Simulation summary

With vdW-DF-cx, we obtain for YAP (YAlO$_{3}$) an elastic constant C$_{13}$ of 132 GPa.